DFT results

Y3GaO (Pm-3m) was studied in WC, where its formation energy equals -1.52 eV per atom. Within DFT-r2SCAN, Ba3Hf2Se7 (I4/mmm) is found to have a formation energy of -1.98 eV per atom. Within SevenNet-0 (machine-learned potential), NiCu15 (P-6m2) is found to have a formation energy of 0.01 eV per atom. Within MACE-MPA-0 (machine-learned potential), Hf3Fe (Cmcm) is found to have a formation energy of -0.15 eV per atom. Within DFT-HSE06, IrPTe (Pmn2_1) (remark: doubtful: it includes the strain energy of another functional's geometry) is found to have a formation energy of -0.66 eV per atom. Ba6AlPbSb (P-6) was studied in r2SCAN-L (remark: doubtful: it includes the strain energy of another functional's geometry), where its formation energy equals -0.61 eV per atom. Within DFT-PBEsol, scandium bismuthide (Pm-3m) is found to have a formation energy of -0.49 eV per atom. MoCu3RuNi3 (Cm) was studied in vdW-DF (remark: doubtful: it includes the strain energy of another functional's geometry), where its formation energy equals 0.17 eV per atom. Ga3AlN3P (Pm) was studied in DFT-HSE06 (remark: doubtful: it includes the strain energy of another functional's geometry), where its formation energy equals -0.57 eV per atom. C6H8Br2N2Ni (P2/c) was studied in rSCAN (remark: doubtful: it includes the strain energy of another functional's geometry), where its formation energy equals -0.26 eV per atom. NbMoSn2S8 (C2/m) was studied in AM05 (remark: doubtful: it includes the strain energy of another functional's geometry), where its formation energy equals -0.58 eV per atom. C12H12Cl4N2Pt (P-1) was studied in PET-OMat-S+D3(BJ) (machine-learned potential), where its formation energy equals -0.25 eV per atom.